{"compound": "3C-SiC", "space_group": "F-43m", "system": "Ni on Si's site, 3C polytype, charge -1, spin 3/2, about Td symmetry, nucleus: Si with 4 C at 1.88 to 1.89 Å, 6.16 Å from the atom with the most spin, mean of 12 alike", "method": "DD-PBE0 on HSE06 geometries", "net spin on the atom (in its Voronoi cell) [electrons]": 0.002}
{"compound": "ferroelectric orthorhombic HfO2", "system": "F_O-F_O pair, charge +1, spin 1/2, on the O site with 3 Hf at a mean 2.10 Å and the O site with 3 Hf at a mean 2.10 Å, about C1 symmetry, nucleus: F with 3 Hf at 2.17 to 2.34 Å, part of the defect, 2.17 Å from the atom with the most spin", "method": "PBEsol on HSE06 geometries", "remark": "this charge is never the stable one; the electron may be partly the host's own", "net spin on the atom (in its Voronoi cell) [electrons]": 0.008}
{"compound": "ordered Hf0.5Zr0.5O2", "space_group": "Pc, no. 7", "system": "Y_Zr-H_i pair, polar orthorhombic phase, Hf and Zr in alternate (001) planes, charge +1, spin 1/2, about C1 symmetry, nucleus: Hf with 7 O at 2.05 to 2.22 Å, 2.15 Å from the atom with the most spin", "method": "DD-PBE0 on HSE06 geometries", "remark": "a lower, rearranged state exists", "net spin on the atom (in its Voronoi cell) [electrons]": -0.018}
{"compound": "c-Si", "system": "Au_Si-In_Si pair, charge 0, spin 1, about C3v symmetry, nucleus: Au with 3 Si at 2.40 to 2.41 Å and 1 In at 2.75 Å, part of the defect and with the most spin", "method": "HSE", "remark": "the ground state is unsure", "net spin on the atom (in its Voronoi cell) [electrons]": 0.307, "net s spin on the atom (in its PAW sphere) [electrons]": -0.008, "net p spin on the atom (in its PAW sphere) [electrons]": 0.162, "net d spin on the atom (in its PAW sphere) [electrons]": 0.054}
{"compound": "hexagonal La2O3", "system": "Ge_La-Si_La pair, charge -1, spin 1/2, about C1 symmetry, nucleus: La with 7 O at 2.32 to 2.75 Å, 3.86 Å from the atom with the most spin", "method": "r2SCAN on HSE06 geometries", "remark": "this charge is never the stable one", "net spin on the atom (in its Voronoi cell) [electrons]": 0.005}
{"compound": "C", "space_group": "Fd-3m", "system": "Mg on C's site next to S on C's site, charge +1, spin 1/2, about C3v symmetry, nucleus: C with 4 C at 1.50 to 1.55 Å, 2.4 Å from the atom with the most spin, mean of 3 alike", "method": "r2SCAN on HSE06 geometries", "net spin on the atom (in its Voronoi cell) [electrons]": 0.010}
{"compound": "beta-Si3N4", "space_group": "P6_3/m, no. 176", "system": "B_Si-Ti_Si pair, charge 0, spin 1/2, about Cs symmetry, nucleus: Si with 4 N at 1.73 to 1.74 Å, 3.36 Å from the atom with the most spin, mean of 2 alike", "method": "HSE", "net spin on the atom (in its Voronoi cell) [electrons]": 0.000, "net p spin on the atom (in its PAW sphere) [electrons]": -0.001, "net d spin on the atom (in its PAW sphere) [electrons]": 0.001}